First-principles data

## ZrTiSi2O8 [I-4m2, tetragonal]
HSEsol results
calculated band gap: 4.22 eV

## Ga4SbAs3 [Cm, monoclinic]
r2SCAN results
volume: 24.2 Å³/atom

## MgHg2Se3 [Imm2, orthorhombic]
PBEsol results
shear modulus (Hill average): 14.09 GPa
Young's modulus (Hill average): 38.60 GPa
Poisson's ratio (Hill average): 0.370
longitudinal speed of sound in a polycrystal: 3.222 km/s
transverse speed of sound in a polycrystal: 1.464 km/s
elastic Debye temperature: 162.0 K

## AuAg4In [Cmmm], (100) surface, 8.2 Å film
LDA results
work function: 4.79 eV

## Nb2W5C7 [P-6m2, hexagonal]
PBEsol results
formation energy: -0.24 eV/atom

## MoPt4 [C2/m, monoclinic], Zn_Pt defect, 1 in 24
PBEsol results
substitution energy: -0.52 eV

## CsRhSe2(11-20) surface [P-3m1, trigonal], 9.7 Å film
PBEsol results
ionization energy: 3.05 eV

## Dy2AuAl6Si4 [R-3m, rhombohedral]
PBEsol results
remark: not the ground state
calculated band gap: 0.00 eV

## Pd2Cu2Ag3 [Cm, monoclinic]
r2SCAN results
calculated band gap: 0.00 eV

## Ba2CaMgCd2P2As2 [Cm, monoclinic]
LDA results
remark: doubtful: it includes the strain energy of another functional's geometry
energy of mixing from BaCaCdPAs and BaMgCdPAs in the Cmc21 structure: -3.418 meV/atom

## Hf8C3N3S2 [P-3m1, trigonal], Vac_Hf[0] defect (next to 6 N), 48-atom cell
r2SCAN results
mean outward shift of the defect site's first shell of neighbours: 0.123 Å
largest shift of a host atom: 0.148 Å

## HfZrCu6 [Pmm2, orthorhombic], Vac_Zr[0] defect, 32-atom cell
r2SCAN results
mean outward shift of the defect site's first shell of neighbours: -0.143 Å
largest shift of a host atom: 0.243 Å